First-principles data

r2SCAN gives La2YRh4As3 (space group P-4m2) an average QTAIM charge of La of 1.54 e, an average QTAIM charge of Y of 1.58 e, an average QTAIM charge of Rh of -0.70 e and an average QTAIM charge of As of -0.62 e.
r2SCAN predicts that SrAg3F6 (space group Cmmm) has an average QTAIM charge of Ag of 0.92 e, an average QTAIM charge of Sr of 1.73 e and an average QTAIM charge of F of -0.75 e.
r2SCAN predicts that Mo2CoNi6 (space group C2/m) has an average QTAIM charge of Mo of 0.68 e, an average QTAIM charge of Co of -0.12 e and an average QTAIM charge of Ni of -0.21 e.
r2SCAN predicts that Sr₄AuO₆ (space group R3̄c, no. 167) has an average QTAIM charge of Sr of 1.58 e, an average QTAIM charge of Au of 1.19 e and an average QTAIM charge of O of -1.25 e.
r²SCAN+rVV10 gives ordered K₁.₅Na₀.₅CeS₃ (space group C2/m, no. 12) an average QTAIM charge of K of 0.81 e, an average QTAIM charge of Na of 0.86 e, an average QTAIM charge of Ce of 1.98 e and an average QTAIM charge of S of -1.21 e.
r2SCAN predicts that MgRhSb (space group F4̄3m, no. 216) has an average QTAIM charge of Mg of 1.59 e, an average QTAIM charge of Rh of -1.41 e and an average QTAIM charge of Sb of -0.19 e.
r2SCAN gives KMgP (space group P4/nmm) an average QTAIM charge of K of 0.75 e, an average QTAIM charge of Mg of 1.60 e and an average QTAIM charge of P of -2.35 e.
r2SCAN gives Sr₃AgAl₃Ge₂ (space group P6̄2m, no. 189) an average QTAIM charge of Sr of 1.30 e, an average QTAIM charge of Ag of -1.40 e, an average QTAIM charge of Al of 0.31 e and an average QTAIM charge of Ge of -1.73 e.
r²SCAN+rVV10 predicts that C20H28CoN4O12 (space group P-1) has an average QTAIM charge of N of -1.33 e, an average QTAIM charge of H of 0.38 e, an average QTAIM charge of Co of 1.45 e, an average QTAIM charge of C of 0.42 e and an average QTAIM charge of O of -1.27 e.
r²SCAN+rVV10 gives RbInP₂Se₇ (space group C2, no. 5) an average QTAIM charge of Rb of 0.85 e, an average QTAIM charge of In of 1.26 e, an average QTAIM charge of P of 0.52 e and an average QTAIM charge of Se of -0.45 e.
r²SCAN+U predicts that Cr2WF8 (space group P-1) has an average QTAIM charge of Cr of 1.64 e, an average QTAIM charge of W of 2.75 e and an average QTAIM charge of F of -0.75 e.
r2SCAN predicts that SrAgIrF6 (space group P-31c) has an average QTAIM charge of Ag of 0.81 e, an average QTAIM charge of Sr of 1.75 e, an average QTAIM charge of Ir of 1.67 e and an average QTAIM charge of F of -0.71 e.
r2SCAN gives YCoZn₄ (space group Pmma, no. 51) an average QTAIM charge of Y of 1.60 e, an average QTAIM charge of Co of -0.64 e and an average QTAIM charge of Zn of -0.24 e.
r²SCAN+U predicts that KMnPO₃F₃ (space group P2₁/c, no. 14) has an average QTAIM charge of K of 0.91 e, an average QTAIM charge of Mn of 2.01 e, an average QTAIM charge of P of 3.89 e, an average QTAIM charge of O of -1.50 e and an average QTAIM charge of F of -0.77 e.
r²SCAN+rVV10 gives Na₂CeSnI₈ (space group P2/m, no. 10) an average QTAIM charge of Na of 0.86 e, an average QTAIM charge of Ce of 1.87 e, an average QTAIM charge of Sn of 1.09 e and an average QTAIM charge of I of -0.59 e.
r2SCAN predicts that NiIr₂ (space group C2/m, no. 12) has an average QTAIM charge of Ni of 0.30 e and an average QTAIM charge of Ir of -0.15 e.
r2SCAN gives ordered Ag₃Ga₀.₅Al₀.₅ (space group R3̄, no. 148) an average QTAIM charge of Ag of -0.24 e, an average QTAIM charge of Ga of 0.31 e and an average QTAIM charge of Al of 1.13 e.
r2SCAN predicts that HfMn₆GaGe₅ (space group P6mm, no. 183) has an average QTAIM charge of Hf of 1.61 e, an average QTAIM charge of Mn of 0.24 e, an average QTAIM charge of Ga of -0.14 e and an average QTAIM charge of Ge of -0.58 e.
r2SCAN predicts that Sc₅Ga₂Te (space group I4/mcm, no. 140) has an average QTAIM charge of Sc of 1.26 e, an average QTAIM charge of Ga of -2.08 e and an average QTAIM charge of Te of -1.92 e.
r²SCAN+rVV10 gives bismuth(III) oxide (space group Pbcn, no. 60) an average QTAIM charge of Bi of 1.87 e and an average QTAIM charge of O of -1.25 e.
r2SCAN gives Ag₃In₂Sn₂ (space group C2/m, no. 12) an average QTAIM charge of Ag of -0.28 e, an average QTAIM charge of In of 0.31 e and an average QTAIM charge of Sn of 0.11 e.
r2SCAN gives Ti₃ZnAl₂ (space group Cmmm, no. 65) an average QTAIM charge of Ti of 0.87 e, an average QTAIM charge of Zn of -1.25 e and an average QTAIM charge of Al of -0.68 e.
r2SCAN gives Ti₇P₂S₂ (space group Imm2, no. 44) an average QTAIM charge of Ti of 1.06 e, an average QTAIM charge of P of -1.89 e and an average QTAIM charge of S of -1.81 e.
r2SCAN gives Ga8O5(BO4)(BO3)3 (space group Cm) an average QTAIM charge of Ga of 2.03 e, an average QTAIM charge of B of 2.43 e and an average QTAIM charge of O of -1.44 e.